Relaxed structures from a DFT study of an adlayer of acac on Al/Ru-terminated RuAl(110)

They can include metastable forms and reference structures, such as a clean host or a free molecule. Learned potentials proposed many of the starting structures, and made any amorphous part.

A slab (Al56C35H49O14Ru56), relaxed in rev-vdW-DF2 with the first 56 atoms held:
210
Lattice="14.6617 0 0 -4.8872 12.0953 0 0 0 27.5" pbc="T T F"
Al 3.665 0 6
Al 10.996 0 6
Ru 1.222 0.864 6
Ru 8.553 0.864 6
Al 6.109 1.728 6
Al 13.44 1.728 6
Ru 3.665 2.592 6
Ru 10.996 2.592 6
Al 1.222 3.456 6
Al 8.553 3.456 6
Ru -1.222 4.32 6
Ru 6.109 4.32 6
Al 3.665 5.184 6
Al 10.996 5.184 6
Ru 1.222 6.048 6
Ru 8.553 6.048 6
Al -1.222 6.912 6
Al 6.109 6.912 6
Ru 3.665 7.776 6
Ru 10.996 7.776 6
Al 1.222 8.639 6
Al 8.553 8.639 6
Ru -1.222 9.503 6
Ru 6.109 9.503 6
Al -3.665 10.367 6
Al 3.665 10.367 6
Ru 1.222 11.231 6
Ru 8.553 11.231 6
Al 0 0 8.116
Al 7.331 0 8.116
Ru 4.887 0.864 8.116
Ru 12.218 0.864 8.116
Al 2.444 1.728 8.116
Al 9.774 1.728 8.116
Ru 0 2.592 8.116
Ru 7.331 2.592 8.116
Al 4.887 3.456 8.116
Al 12.218 3.456 8.116
Ru 2.444 4.32 8.116
Ru 9.774 4.32 8.116
Al 0 5.184 8.116
Al 7.331 5.184 8.116
Ru -2.444 6.048 8.116
Ru 4.887 6.048 8.116
Al 2.444 6.912 8.116
Al 9.774 6.912 8.116
Ru 0 7.776 8.116
Ru 7.331 7.776 8.116
Al -2.444 8.639 8.116
Al 4.887 8.639 8.116
Ru 2.444 9.503 8.116
Ru 9.774 9.503 8.116
Al 0 10.367 8.116
Al 7.331 10.367 8.116
Ru -2.444 11.231 8.116
Ru 4.887 11.231 8.116
Al 1.216 8.58 10.135
Al 3.733 10.358 10.122
Al 10.962 0.027 10.193
Ru 1.176 0.846 10.23
Ru 8.461 0.857 10.22
Al 13.384 1.718 10.227
Ru 3.653 2.581 10.217
Ru 10.985 2.627 10.218
Al 1.233 3.447 10.184
Al 8.546 3.475 10.232
Ru -1.225 4.33 10.21
Ru 6.135 4.305 10.2
Al 3.688 5.16 10.245
Ru 1.275 6.023 10.204
Ru 8.553 6.045 10.243
Al -1.199 6.9 10.182
Al 6.115 6.91 10.246
Ru 3.69 7.761 10.19
Al 8.55 8.663 10.201
Ru 6.138 9.513 10.242
Al -3.678 10.376 10.225
Al 6.062 1.683 10.252
Al 10.992 5.207 10.262
Ru 11.048 7.777 10.261
Ru -1.211 9.535 10.299
Ru 8.523 11.26 10.271
Al -1.213 12.091 10.264
Ru 1.282 11.158 10.353
Al 9.66 1.813 12.108
Ru 2.416 9.643 12.134
Al 2.337 1.72 12.193
Al 4.915 3.396 12.181
Al 0.135 5.199 12.209
Al 2.486 6.998 12.221
Al 9.67 7.135 12.183
Al 4.855 8.715 12.24
Ru -0.053 2.704 12.256
Al 12.203 3.424 12.337
Al 7.323 5.074 12.307
Ru 4.873 6.049 12.341
Ru 0.143 7.712 12.255
Al -2.366 8.589 12.345
Ru 4.862 11.304 12.335
Al 14.583 0.108 12.417
Ru 4.814 0.856 12.421
Ru 12.087 0.872 12.394
Ru 7.309 2.54 12.386
Ru 9.721 4.341 12.435
Ru -2.208 6.058 12.405
Ru 7.235 7.724 12.441
Ru 9.718 9.567 12.369
Al 7.35 10.269 12.403
Ru 2.502 4.236 12.466
Al -0.028 10.361 12.516
Ru -2.497 11.295 12.504
Al 7.34 0.028 12.875
O 10.323 6.055 13.492
O 2.668 2.535 13.833
O -0.473 8.975 13.781
O 11.198 3.246 13.923
O 6.263 5.407 13.891
O 3.223 6.565 13.868
O -2.8 9.632 13.878
O 7.219 11.392 13.916
C 10.408 0.901 13.991
C 3.71 1.605 14.091
H 2.237 9.398 14.109
C 11.502 1.908 14.213
C 1.416 4.935 14.188
C 9.182 5.598 14.182
H 0.741 5.817 14.201
C 8.192 6.758 14.214
O 0.178 11.408 14.202
C 5.836 11.566 14.202
O -0.001 3.04 14.349
C 2.812 5.322 14.334
C 6.773 6.638 14.299
C 10.615 9.147 14.294
O 0.024 0.264 14.374
C 2.991 0.314 14.422
H 9.439 1.265 14.373
O -1.779 5.812 14.429
C 0.413 8.117 14.407
C 9.439 10.01 14.438
O 7.443 2.707 14.483
C -0.979 11.437 14.836
O 2.698 11.891 14.752
C 0.769 3.832 14.94
H 8.575 7.551 14.861
C 1.675 8.799 14.884
H 2.102 0.457 15.047
H 5.061 3.013 14.994
H 11.361 7.238 15.046
H 8.671 9.436 14.978
C 9.528 11.33 15.037
C 4.595 2.052 15.223
H 4.977 7.529 15.153
H 2.384 8.079 15.308
H 4.608 10.144 15.31
H 5.386 1.318 15.401
H 4.667 4.994 15.361
C 6.024 7.323 15.414
C 10.87 8.145 15.401
C 9.578 5.019 15.531
C -1.157 6.328 15.452
C -0.148 7.27 15.461
C 5.459 10.814 15.46
C 12.164 1.807 15.562
H 13.134 2.312 15.561
H 9.276 3.975 15.646
C 3.594 4.974 15.564
H 10.67 5.04 15.6
H 1.404 9.554 15.633
C 7.436 2.616 15.742
H 6.526 8.265 15.661
H 6.326 10.209 15.76
H 12.295 0.762 15.857
C 7.673 0.139 15.992
H 3.315 4.012 15.984
H 6.871 4.685 15.981
H 9.965 7.878 15.957
H -0.903 9.582 15.969
H -3.105 8.637 16.112
C -1.148 10.645 16.086
H 4 2.145 16.155
H 11.493 2.297 16.294
H 3.375 5.76 16.314
H 6.034 6.688 16.32
H 5.233 11.51 16.283
C 0.895 3.655 16.429
H 9.142 5.608 16.356
H 0.364 7.369 16.426
C 7.744 1.44 16.474
H -2.172 10.744 16.463
C 9.408 11.433 16.533
H 1.648 2.872 16.622
C 6.965 3.784 16.588
H -1.854 4.697 16.683
H 3.142 10.201 16.706
H -0.059 3.299 16.84
C -1.635 5.77 16.779
H -0.468 11.079 16.842
H 14.435 0.371 16.872
H 1.208 4.575 16.937
H 8.424 11.064 16.864
H 5.983 3.539 17.024
H 10.159 10.777 17.005
C 2.715 11.147 17.048
H 12.086 6.266 17.07
H 1.658 10.962 17.303
H 7.658 3.957 17.424
H 7.789 1.554 17.558
H -0.905 5.934 17.583
H 3.222 11.464 17.969

A slab (Al56C40H56O16Ru56), relaxed in rev-vdW-DF2 with the first 56 atoms held:
224
Lattice="14.6617 0 0 -4.8872 12.0953 0 0 0 27.5" pbc="T T F"
Al 3.665 0 6
Al 10.996 0 6
Ru 1.222 0.864 6
Ru 8.553 0.864 6
Al 6.109 1.728 6
Al 13.44 1.728 6
Ru 3.665 2.592 6
Ru 10.996 2.592 6
Al 1.222 3.456 6
Al 8.553 3.456 6
Ru -1.222 4.32 6
Ru 6.109 4.32 6
Al 3.665 5.184 6
Al 10.996 5.184 6
Ru 1.222 6.048 6
Ru 8.553 6.048 6
Al -1.222 6.912 6
Al 6.109 6.912 6
Ru 3.665 7.776 6
Ru 10.996 7.776 6
Al 1.222 8.639 6
Al 8.553 8.639 6
Ru -1.222 9.503 6
Ru 6.109 9.503 6
Al -3.665 10.367 6
Al 3.665 10.367 6
Ru 1.222 11.231 6
Ru 8.553 11.231 6
Al 0 0 8.116
Al 7.331 0 8.116
Ru 4.887 0.864 8.116
Ru 12.218 0.864 8.116
Al 2.444 1.728 8.116
Al 9.774 1.728 8.116
Ru 0 2.592 8.116
Ru 7.331 2.592 8.116
Al 4.887 3.456 8.116
Al 12.218 3.456 8.116
Ru 2.444 4.32 8.116
Ru 9.774 4.32 8.116
Al 0 5.184 8.116
Al 7.331 5.184 8.116
Ru -2.444 6.048 8.116
Ru 4.887 6.048 8.116
Al 2.444 6.912 8.116
Al 9.774 6.912 8.116
Ru 0 7.776 8.116
Ru 7.331 7.776 8.116
Al -2.444 8.639 8.116
Al 4.887 8.639 8.116
Ru 2.444 9.503 8.116
Ru 9.774 9.503 8.116
Al 0 10.367 8.116
Al 7.331 10.367 8.116
Ru -2.444 11.231 8.116
Ru 4.887 11.231 8.116
Al -1.197 6.907 10.111
Al 1.296 8.68 10.124
Al 3.639 10.391 10.085
Al 10.954 0.018 10.203
Ru 8.473 0.848 10.217
Ru 1.17 0.856 10.227
Al 6.065 1.716 10.24
Al 13.375 1.701 10.218
Ru 3.638 2.586 10.212
Ru 10.981 2.622 10.209
Al 1.243 3.46 10.174
Al 8.547 3.474 10.224
Ru -1.213 4.324 10.198
Ru 6.136 4.321 10.198
Al 3.695 5.177 10.224
Al 10.948 5.2 10.19
Ru 1.297 6.049 10.202
Ru 8.547 6.065 10.233
Ru 3.748 7.81 10.248
Al 8.529 8.671 10.236
Al -3.686 10.38 10.22
Al 6.126 6.928 10.269
Ru 11.059 7.814 10.325
Ru -1.238 9.493 10.308
Ru 1.21 11.235 10.277
Ru 8.501 11.229 10.336
Al -1.254 12.081 10.279
Ru 6.057 9.526 10.353
Al 9.659 1.77 12.09
Ru -2.192 5.902 12.124
Ru 0.243 7.713 12.096
Al 2.302 1.722 12.222
Ru -0.069 2.744 12.231
Al 4.904 3.413 12.169
Al 0.181 5.215 12.225
Al 9.636 7.107 12.194
Ru 2.687 9.547 12.248
Al 12.196 3.406 12.344
Al 7.353 5.104 12.273
Ru 4.878 6.032 12.343
Al 2.57 6.973 12.268
Al 0.038 10.398 12.332
Al 14.573 0.157 12.396
Ru 4.78 0.899 12.377
Ru 12.043 0.906 12.386
Ru 7.307 2.578 12.364
Ru 2.499 4.261 12.448
Ru 9.766 4.349 12.398
Ru 4.825 10.973 12.385
Ru 7.178 7.761 12.502
Ru 9.761 9.558 12.487
Al 7.371 10.251 12.503
Al 7.309 0.065 12.611
Ru -2.514 11.295 12.602
Al -2.218 8.357 12.652
O 10.31 6.013 13.516
Al 4.943 8.601 13.462
O -0.601 9.008 13.526
O 2.717 2.616 13.825
O -3.142 9.526 13.824
C 10.495 1.128 13.94
O 6.302 5.362 13.853
H 1.835 9.88 13.908
O 0.084 11.428 13.935
O 7.155 11.486 13.893
O 11.28 3.403 13.976
O 3.208 6.548 13.975
H 9.462 1.51 14.108
C 3.715 1.623 14.084
C 9.15 5.555 14.128
C 8.203 6.739 14.142
O -2.153 6.972 14.074
C 1.424 4.9 14.215
C 0.373 8.227 14.174
C 5.763 11.755 14.185
O -0.02 0.331 14.329
C 2.909 0.401 14.334
C 11.516 2.075 14.31
C 2.82 5.273 14.347
H 0.724 5.763 14.29
O 7.356 2.801 14.441
O 0.059 2.969 14.354
C 6.82 6.537 14.399
C 10.369 9.159 14.508
C 9.275 10.107 14.519
C -1.202 11.331 14.454
O 2.598 12.002 14.512
C 1.548 9.027 14.605
H 8.607 7.495 14.819
H 2.399 8.394 14.829
C 0.818 3.764 14.947
H 2.07 0.545 15.024
H 5.162 2.812 15.14
C -1.355 6.736 15.11
H 8.438 9.641 15.058
C 9.484 11.454 15.062
H 4.711 4.723 15.154
C -0.14 7.341 15.202
C 4.601 1.892 15.271
O 4.564 8.654 15.336
H 5.309 1.063 15.373
H 10.722 7.18 15.37
H 9.184 3.885 15.546
C 3.663 4.745 15.459
C 9.438 4.945 15.49
H 1.279 9.623 15.487
C 12.237 1.923 15.613
H 13.204 2.429 15.6
H 12.585 4.79 15.612
C 5.478 11.265 15.574
C 7.424 2.614 15.687
H 10.512 5.011 15.668
C 10.543 8.211 15.666
H -1.088 9.472 15.674
C -1.349 10.533 15.724
H 4.471 10.886 15.679
C 7.619 0.174 15.765
H 3.343 3.756 15.766
C 6.429 6.822 15.816
H 6.168 10.448 15.787
H 12.38 0.87 15.859
H 5.394 6.564 16.035
H 6.501 4.503 16.111
C -1.804 5.729 16.123
H 0.497 7.131 16.062
H 6.647 7.863 16.056
H -2.374 10.625 16.101
H 4.006 1.951 16.206
H 2.662 7.161 16.201
H -3.227 8.543 16.227
C 7.846 1.425 16.314
H 3.577 5.412 16.329
H 8.91 5.487 16.288
H 9.678 8.283 16.34
H 5.633 12.066 16.317
H 11.592 2.374 16.393
C 0.94 3.601 16.443
H 2.816 10.215 16.435
H 7.075 6.227 16.479
H -0.691 11.016 16.471
C 9.494 11.623 16.549
C 4.338 8.492 16.605
H 1.623 2.76 16.652
C 6.866 3.636 16.651
H 11.973 6.073 16.679
H -0.142 0.579 16.827
C 2.489 11.188 16.789
H -0.038 3.34 16.869
H 1.338 4.498 16.933
H -1.006 5.536 16.852
C 3.074 7.739 17.028
H -4.346 11.017 16.969
H 1.407 11.136 17.004
H 8.578 11.195 16.987
O 7.356 9.414 17.134
H 6.037 3.186 17.218
H 7.92 1.468 17.401
H 7.632 3.939 17.381
H 2.298 8.434 17.388
C 5.073 8.937 17.712
H 3.012 11.417 17.727
H 3.311 7.062 17.861
C 6.411 9.397 17.953
H 4.514 8.798 18.641
H 6.894 10.963 19.329
C 6.713 9.876 19.367
H 7.641 9.407 19.723
H 5.903 9.685 20.083

A slab (Al56C40H56O16Ru56), relaxed in rev-vdW-DF2 with the first 56 atoms held:
224
Lattice="14.6617 0 0 -4.8872 12.0953 0 0 0 27.5" pbc="T T F"
Al 3.665 0 6
Al 10.996 0 6
Ru 1.222 0.864 6
Ru 8.553 0.864 6
Al 6.109 1.728 6
Al 13.44 1.728 6
Ru 3.665 2.592 6
Ru 10.996 2.592 6
Al 1.222 3.456 6
Al 8.553 3.456 6
Ru -1.222 4.32 6
Ru 6.109 4.32 6
Al 3.665 5.184 6
Al 10.996 5.184 6
Ru 1.222 6.048 6
Ru 8.553 6.048 6
Al -1.222 6.912 6
Al 6.109 6.912 6
Ru 3.665 7.776 6
Ru 10.996 7.776 6
Al 1.222 8.639 6
Al 8.553 8.639 6
Ru -1.222 9.503 6
Ru 6.109 9.503 6
Al -3.665 10.367 6
Al 3.665 10.367 6
Ru 1.222 11.231 6
Ru 8.553 11.231 6
Al 0 0 8.116
Al 7.331 0 8.116
Ru 4.887 0.864 8.116
Ru 12.218 0.864 8.116
Al 2.444 1.728 8.116
Al 9.774 1.728 8.116
Ru 0 2.592 8.116
Ru 7.331 2.592 8.116
Al 4.887 3.456 8.116
Al 12.218 3.456 8.116
Ru 2.444 4.32 8.116
Ru 9.774 4.32 8.116
Al 0 5.184 8.116
Al 7.331 5.184 8.116
Ru -2.444 6.048 8.116
Ru 4.887 6.048 8.116
Al 2.444 6.912 8.116
Al 9.774 6.912 8.116
Ru 0 7.776 8.116
Ru 7.331 7.776 8.116
Al -2.444 8.639 8.116
Al 4.887 8.639 8.116
Ru 2.444 9.503 8.116
Ru 9.774 9.503 8.116
Al 0 10.367 8.116
Al 7.331 10.367 8.116
Ru -2.444 11.231 8.116
Ru 4.887 11.231 8.116
Al -1.179 6.898 10.09
Al 1.279 8.661 10.128
Al 3.619 10.383 10.133
Al 10.984 0.067 10.178
Ru 1.177 0.846 10.223
Ru 8.5 0.849 10.243
Al 13.383 1.725 10.201
Ru 3.665 2.569 10.223
Ru 10.977 2.652 10.206
Al 1.254 3.442 10.177
Al 8.518 3.464 10.245
Ru -1.205 4.331 10.18
Ru 6.123 4.328 10.224
Al 3.679 5.142 10.209
Al 10.96 5.199 10.198
Ru 1.293 6.029 10.198
Al 8.521 8.67 10.231
Al -3.709 10.387 10.215
Ru 1.188 11.224 10.225
Al 6.106 1.723 10.284
Ru 8.555 6.061 10.261
Al 6.145 6.934 10.252
Ru 3.748 7.803 10.277
Ru 11.066 7.794 10.321
Ru -1.269 9.486 10.319
Ru 8.494 11.247 10.288
Al -1.252 12.075 10.267
Ru 6.032 9.557 10.396
Al 9.694 1.812 12.089
Ru -2.209 6.031 12.122
Ru 0.178 7.715 12.102
Al 2.343 1.673 12.191
Ru -0.054 2.716 12.23
Al 4.925 3.39 12.193
Al 0.14 5.193 12.202
Al 14.592 0.097 12.325
Al 12.231 3.5 12.304
Al 7.357 5.036 12.274
Ru 4.821 6.068 12.279
Al 2.488 6.887 12.273
Al 9.639 7.107 12.253
Ru 2.597 9.419 12.252
Al 0.062 10.398 12.311
Ru 4.988 11.091 12.314
Al 2.49 11.96 12.298
Ru 4.808 0.851 12.39
Ru 12.111 0.96 12.36
Ru 9.763 4.36 12.418
Ru 9.809 9.534 12.387
Ru 2.492 4.197 12.48
Ru 7.147 7.788 12.492
Al 7.461 10.263 12.517
Ru 7.301 2.507 12.611
Ru -2.547 11.209 12.582
Al -2.325 8.541 12.852
Al 4.905 8.745 13.413
O 10.28 5.987 13.593
O -0.562 9.063 13.559
O 6.233 5.452 13.73
C 10.613 1.174 13.902
O 2.664 2.441 13.852
O 11.299 3.477 13.935
H 1.861 9.802 13.909
O 7.273 11.537 13.873
O 7.591 0.687 13.996
O 3.17 6.491 13.974
C 3.733 1.533 14.104
H 9.591 1.575 14.085
C 8.161 6.768 14.14
O -2.193 7.044 14.058
O 0.311 11.421 14.122
O 0.148 0.307 14.234
C 1.394 4.844 14.228
C 9.09 5.565 14.156
C 0.367 8.19 14.164
O -2.851 9.749 14.221
C 5.904 11.825 14.223
C 11.608 2.159 14.262
O 0.01 2.935 14.346
H 0.681 5.699 14.266
C 6.76 6.59 14.338
C 3.071 0.192 14.363
C 2.786 5.227 14.372
C 10.518 9.227 14.439
C 9.358 10.11 14.41
C 1.616 8.881 14.552
O 7.048 3.292 14.678
H 2.438 8.184 14.676
H 8.556 7.511 14.84
C -0.816 11.385 14.789
H 8.528 9.625 14.94
H 2.197 0.274 15.02
C 0.776 3.712 14.953
C 9.582 11.435 14.96
C -1.414 6.768 15.106
H 5.003 2.886 15.193
H 4.669 4.74 15.239
C -0.181 7.328 15.201
H 3.277 10.563 15.237
C 7.774 0.563 15.284
C 4.547 1.913 15.314
O 4.565 8.766 15.335
H 10.716 7.246 15.372
H 5.347 1.185 15.478
H 9.677 3.953 15.513
C 3.611 4.753 15.52
C 9.281 4.973 15.538
H 1.471 9.399 15.507
C 12.287 2.065 15.596
H 12.261 4.936 15.557
C 10.553 8.286 15.642
H 12.832 1.129 15.71
H 12.971 2.9 15.734
C 6.309 6.801 15.743
C 5.732 11.504 15.688
C 7.271 2.864 15.838
H 3.301 3.773 15.864
H 5.245 6.631 15.883
H 5.382 10.5 15.87
C 2.82 11.309 15.889
H -0.724 9.554 15.962
H 1.755 11.081 16.012
C 7.884 1.632 16.146
H 8.34 4.994 16.083
H 9.989 5.6 16.1
C -1.931 5.773 16.096
H 0.456 7.081 16.052
H 6.611 7.796 16.07
C -0.896 10.634 16.077
H 9.968 0.141 16.173
H 3.903 1.913 16.218
H 6.72 11.595 16.153
H 2.667 7.272 16.308
H 9.648 8.384 16.257
H -3.247 8.598 16.258
H 11.504 2.114 16.378
C 0.907 3.521 16.444
H 3.49 5.459 16.358
H 6.86 6.092 16.376
C 9.64 11.586 16.449
H -1.876 10.779 16.544
H 1.607 2.689 16.629
C 4.356 8.607 16.611
H -0.05 0.543 16.745
H -1.117 5.405 16.735
H 6.108 4.448 16.779
H 11.965 6.214 16.754
H -4.124 11.042 16.8
H -0.125 11.035 16.761
H -0.061 3.228 16.87
H 8.787 11.081 16.927
H 3.292 11.289 16.878
H 1.289 4.416 16.952
O 7.406 9.382 16.953
C 6.69 3.568 17.053
C 3.058 7.949 17.069
H 8.036 1.394 17.2
H 2.287 8.707 17.28
H 6.033 2.863 17.586
C 5.157 9.005 17.688
H 7.491 3.854 17.753
C 6.522 9.434 17.831
H 3.231 7.388 17.997
H 4.646 8.894 18.648
H 6.916 11.09 19.129
C 6.912 9.989 19.195
H 7.933 9.669 19.446
H 6.221 9.703 19.999

A slab (Al56C40H56O16Ru56), relaxed in rev-vdW-DF2 with the first 56 atoms held:
224
Lattice="14.6617 0 0 -4.8872 12.0953 0 0 0 27.5" pbc="T T F"
Al 3.665 0 6
Al 10.996 0 6
Ru 1.222 0.864 6
Ru 8.553 0.864 6
Al 6.109 1.728 6
Al 13.44 1.728 6
Ru 3.665 2.592 6
Ru 10.996 2.592 6
Al 1.222 3.456 6
Al 8.553 3.456 6
Ru -1.222 4.32 6
Ru 6.109 4.32 6
Al 3.665 5.184 6
Al 10.996 5.184 6
Ru 1.222 6.048 6
Ru 8.553 6.048 6
Al -1.222 6.912 6
Al 6.109 6.912 6
Ru 3.665 7.776 6
Ru 10.996 7.776 6
Al 1.222 8.639 6
Al 8.553 8.639 6
Ru -1.222 9.503 6
Ru 6.109 9.503 6
Al -3.665 10.367 6
Al 3.665 10.367 6
Ru 1.222 11.231 6
Ru 8.553 11.231 6
Al 0 0 8.116
Al 7.331 0 8.116
Ru 4.887 0.864 8.116
Ru 12.218 0.864 8.116
Al 2.444 1.728 8.116
Al 9.774 1.728 8.116
Ru 0 2.592 8.116
Ru 7.331 2.592 8.116
Al 4.887 3.456 8.116
Al 12.218 3.456 8.116
Ru 2.444 4.32 8.116
Ru 9.774 4.32 8.116
Al 0 5.184 8.116
Al 7.331 5.184 8.116
Ru -2.444 6.048 8.116
Ru 4.887 6.048 8.116
Al 2.444 6.912 8.116
Al 9.774 6.912 8.116
Ru 0 7.776 8.116
Ru 7.331 7.776 8.116
Al -2.444 8.639 8.116
Al 4.887 8.639 8.116
Ru 2.444 9.503 8.116
Ru 9.774 9.503 8.116
Al 0 10.367 8.116
Al 7.331 10.367 8.116
Ru -2.444 11.231 8.116
Ru 4.887 11.231 8.116
Al 3.733 0.056 10.145
Al 13.458 1.734 10.149
Al -1.244 6.86 10.12
Ru 8.532 0.906 10.221
Al 6.07 1.729 10.185
Ru 11.003 2.525 10.194
Ru 3.641 2.609 10.224
Al 1.219 3.45 10.184
Al 8.584 3.487 10.199
Ru -1.223 4.291 10.193
Ru 6.078 4.335 10.163
Al 10.987 5.128 10.157
Al 3.667 5.206 10.152
Ru 1.25 6.093 10.245
Ru 8.603 6.071 10.235
Al 6.122 6.957 10.206
Al 8.519 8.628 10.206
Al 1.276 8.675 10.229
Al -3.692 10.342 10.183
Al 3.667 10.385 10.204
Al 6.071 12.06 10.211
Ru 3.655 7.78 10.324
Ru 11.011 7.782 10.298
Ru 6.105 9.513 10.299
Ru 1.215 11.208 10.252
Ru 8.534 11.247 10.282
Ru 1.194 0.835 10.376
Ru -1.223 9.506 10.443
Al 7.253 5.184 12.076
Al 12.21 3.409 12.205
Al -0.04 5.141 12.164
Ru -2.359 5.972 12.23
Ru -0.231 7.81 12.203
Ru 9.71 9.556 12.236
Ru -2.278 11.339 12.169
Al 7.3 0.113 12.29
Ru 12.306 0.74 12.283
Al 9.881 1.707 12.303
Ru 7.371 2.691 12.307
Al 4.897 3.431 12.27
Ru 2.464 4.29 12.267
Ru 4.868 5.981 12.326
Ru 4.825 11.314 12.332
Ru 4.882 0.878 12.414
Al 2.49 1.837 12.376
Ru -0.088 2.585 12.364
Ru 9.86 4.335 12.366
Al 9.859 6.932 12.431
Ru 7.339 7.672 12.418
Al 4.909 8.706 12.409
Ru 2.516 9.591 12.398
Al 7.262 10.317 12.459
Al 2.39 7.069 12.563
Al 0.147 10.347 12.595
Al -2.632 8.768 12.716
Al -4.752 12.007 12.858
O 1.292 5.705 13.443
O 8.657 6.664 13.807
O 11.454 7.12 13.807
O 1.044 1.444 13.91
O 9.66 2.724 13.877
C 7.816 4.239 13.924
C 0.31 3.742 14.126
C 8.951 5.258 14.062
O 3.61 6.724 14.06
O -1.963 11.855 14.138
C 8.264 2.868 14.18
C 1.559 4.53 14.226
C -2.036 6.48 14.233
C 6.015 6.737 14.169
C 3.832 0.75 14.308
C -0.868 7.465 14.294
O 9.932 10.733 14.311
C 5.325 0.425 14.426
C 12.03 0.458 14.404
C 4.713 6.001 14.356
O 5.12 8.892 14.366
O 7.291 10.176 14.382
O 4.787 11.981 14.401
C 0.164 2.363 14.464
H 6.928 4.446 14.525
O 2.748 9.907 14.475
O 0.134 10.224 14.536
H -0.513 4.291 14.595
O -2.291 9.287 14.554
H 6.797 6.172 14.662
H -0.027 6.981 14.803
C 10.625 0.497 14.947
H 12.54 1.251 14.938
C 5.835 7.994 14.872
H 5.827 1.224 14.953
C -1.425 8.557 15.098
C 7.412 11.233 15.058
C 0.483 11.279 15.132
H 2.602 2.362 15.168
H 3.977 4.196 15.23
H 11.974 4.626 15.191
H 9.377 8.442 15.234
C 3.463 1.738 15.409
C -2.185 5.57 15.435
H 1.6 7.817 15.413
H 7.887 1.189 15.513
C 7.789 2.28 15.482
C 4.683 4.99 15.46
C 9.429 5.226 15.499
C 10.231 10.338 15.547
H 4.316 2.383 15.638
H 6.735 2.553 15.618
H 5.676 4.552 15.618
H 9.964 4.3 15.737
C 1.808 4.883 15.677
H 10.051 6.092 15.717
C 2.843 9.476 15.69
H 1.377 0.139 15.807
C -0.396 2.047 15.818
H 2.463 5.742 15.791
H -1.202 5.369 15.879
H 14.043 0.993 15.972
H 10.333 2.299 16.002
H 13.388 2.671 16.038
C 9.856 9.086 15.979
H 0.848 5.175 16.135
C 2.239 8.311 16.146
H 8.556 5.31 16.174
H 11.893 6.074 16.22
H 3.223 1.167 16.323
C 10.469 1.238 16.252
H 8.327 2.723 16.335
H 2.191 4.04 16.267
H 7.391 7.802 16.339
C 6.31 8.014 16.283
H 3.362 11.448 16.264
H 4.392 5.465 16.414
C -3.736 11.355 16.405
H 4.649 10.283 16.507
H 0.384 2.326 16.553
C -1.257 8.575 16.578
C 3.567 10.432 16.611
C 7.526 11.086 16.556
C 0.59 11.323 16.628
H 9.615 0.895 16.844
H 5.817 7.194 16.834
H 6.083 8.955 16.786
H 8.012 10.141 16.798
H -2.781 10.948 16.761
H 11.376 1.177 16.859
H -0.321 8.108 16.907
H 6.167 0.017 16.952
H -2.085 7.972 16.992
H -1.367 9.586 16.981
H 0.878 10.355 17.049
H 6.518 11.075 16.999
H -0.407 11.593 17.02
H 8.067 11.913 17.03
C 9.838 8.556 17.324
H -4.326 11.631 17.29
C 2.173 7.754 17.471
O 9.239 7.484 17.552
H 3.284 10.335 17.663
O 1.263 6.947 17.772
H 4.172 8.385 18.19
H -3.219 9.655 18.379
C 10.428 9.271 18.533
C 3.197 8.052 18.562
H 9.793 10.128 18.812
H 3.319 7.134 19.152
H 2.805 8.82 19.249
H 10.426 8.56 19.368
